Simulation summary

an O vacancy with added 2 H near the interface of amorphous Al2O3 on β-Ga2O3(-201), 1.1 Å into the β-Ga2O3 from interface 1
functional: HISS
remark: one site in one model; a metastable level in HSE06; the passivant doesn't stay bonded at the defect; includes a wider rearrangement of the stack; the same calculation in HSE06 missed its lab check
(+4/+3) defect level above EV of β-Ga2O3: 3.45 eV
(+3/+2) defect level above EV of β-Ga2O3: 3.06 eV

Si2H6 on Ru(0001) with 11.8 preadsorbed Si atoms per nm², 1.02 nm² cell
functional: rev-vdW-DF2
remark: the layer has a lower arrangement that the search missed
length of the longest Si-H bond within the adsorbed species: 1.50 Å
length of the Si–Si bond in the adsorbed state: 2.35 Å

amorphous HfO2 surface with an OH density of 6.7 nm⁻², reaction O-[C4H12NSi]* + Hf(NMe2)4 → O-Hf(NMe2)3* + [C4H12NSi]NMe2 (Hf(NMe2)4 = tetrakis(dimethylamido)hafnium) at a full inhibitor layer of bis(dimethylamino)dimethylsilane (bound by SiMe2(NMe2)2 + H* → SiC4H12N* + C2H7N; 1.7 per nm²), 1.19 nm² cell
functional: HSE06-D3(BJ)//r²SCAN+rVV10
remark: not checked against measurements; one patch of a glass that a learned potential made; other bonds change too
reaction energy to the adsorbed products, relative to the separated reactants: 0.09 eV
overall energy change of reaction from isolated reactants to isolated products: -0.43 eV

adlayer of CoCp on Co(0001), 0.85 nm² cell
functional: rev-vdW-DF2
remark: not checked against measurements; lies above a mixture of thinner and denser layers in rev-vdW-DF2
adsorbate formation energy averaged over the layer, 2.4 nm⁻², with chemical potentials set by Co(s), CH4(g) and H2(g): 5.29 eV

Co_5 cluster supported on a WS2 monolayer, lowest form found, unreacted with the surface
functional: r²SCAN+rVV10
remark: this method missed its lab check; the reference is hcp Co, though this method puts fcc lower
E/atom above the bulk metal: 2.11 eV

gas-phase reaction Al(CH3)BrCl → Al(CH3)Br + Cl
functional: a collision-limit estimate on CCSD(T)//PBE0-D3(BJ) with Lindemann falloff
remark: not checked against measurements
lg(k_upper / s⁻¹) at 300 °C, 100 Pa of N2: -28.1

Pd5HgP [P4/mmm], r2SCAN structure
functional: HSE06
ballistic-limit conductance per cross-sectional area, current crossing the (001) plane: 0.527 ×10¹⁵ S/m²
ballistic-limit conductance per cross-sectional area, current crossing the (100) plane: 0.479 ×10¹⁵ S/m²
ballistic-limit conductance per cross-sectional area, current crossing the (110) plane: 0.520 ×10¹⁵ S/m²
ballistic-limit conductance per cross-sectional area, current crossing the (101) plane: 0.513 ×10¹⁵ S/m²
ballistic-limit conductance per cross-sectional area, current crossing the (111) plane: 0.524 ×10¹⁵ S/m²

gas-phase reaction CH3C(O)OH + Si(O)(OSiH3)3 → CH2C(O)OH + Si(OH)(OSiH3)3, second reactant: a molecular model of a non-bridging oxygen, which is an Si-O radical; surface modeled: silica
functional: transition-state theory with Eckart tunneling on PW6B95-D3(BJ)//ωB97X-D3(BJ)
remark: not checked against measurements; overstated, as the saddle lies below the reactants
log10 rate constant (cm3 molecule-1 s-1, 100 °C, high-P limit): -14.7
log10 rate constant (cm3 molecule-1 s-1, 200 °C, high-P limit): -15.1
log10 rate constant (cm3 molecule-1 s-1, 300 °C, high-P limit): -15.3
log10 rate constant (cm3 molecule-1 s-1, 400 °C, high-P limit): -15.4

aqueous [Ti(C2O4)(OH)3(H2O)]⁻, distorted octahedral, singlet, ligand bound by 2 carboxyl O; ligand, in any protonation state: oxalate
functional: ωB97M-V/SMD//B3LYP-D4 with no outer waters
HOMO eigenvalue: -9.910 eV
lowest unoccupied MO energy (orbital may be spatially diffuse): 0.524 eV
ΔG_solv (implicit solvent): -323.4 kJ/mol
dipole moment μ about the centre of mass: 11.85 D

antipolar Pbca phase of ZrO2 with Y and Ta substituted on 6.25% and 6.25% of the cation sites, respectively, stress-free, one quasi-random Zr28Y2Ta2O64 cell
functional: r²SCAN+rVV10
mean qB(Y): 2.25 e
mean qB(Zr): 2.69 e
mean qB(Ta): 3.04 e
mean qB(O): -1.34 e

clean Si(001)-2×1, band of the Sb-H stretch of SbH2 bonded to Si (the lower in wavenumber of 2 such; one mode per cell) at the reacting site after the step SbH3(g) → SbH2* + H* (at the two atoms of one dimer (bare Si and bare Si)), 2.4 nm² cell
functional: PBEsol
remark: the product may have lower forms
average length of the stretching bonds: 1.750 Å

gas-phase dissociative electron attachment e⁻ + HfF4(PMe3) → HfF3(PMe3) + F⁻
functional: ωB97M-V//ωB97X-D3(BJ)
remark: not checked against measurements
thermochemical threshold Eth(0 K): 3.66 eV